Computed values

Nb2CN (P4/mmm); PBEsol; lowest optical phonon at the zone centre (negative if imaginary): 162.1 cm⁻¹
ZrS2, sheet, on the lattice of SnS2; PET-MAD-S 1.6 (machine-learned potential); lowest optical phonon at the zone centre (negative if imaginary): 168.1 cm⁻¹
Al₃As₂InN₂ (C2, no. 5); PET-OMAD-S+D3(BJ) (machine-learned potential); lowest optical phonon at the zone centre (negative if imaginary): 98.02 cm⁻¹
FePtNi (I4mm); PET-OMat-S (machine-learned potential); lowest optical phonon at the zone centre (negative if imaginary): 151.6 cm⁻¹